Computed values

Li4Mg2Cd2BiSb3 [Fmm2] / r²SCAN / Sb–neighbour distance averaged over the 8 closest atoms 2.890 Å
Li4Mg2Cd2Bi3Sb [Fmm2] / r²SCAN / Sb–neighbour distance averaged over the 8 closest atoms 2.903 Å
Sr2Ca2Mg2P2BiSb [Cm] / r²SCAN / Sb–neighbour distance averaged over the 8 closest atoms 3.203 Å / Bi–neighbour distance averaged over the 8 closest atoms 3.234 Å
HgBiSbF8 [Cm] / r²SCAN / Sb–neighbour distance averaged over the 8 closest atoms 2.435 Å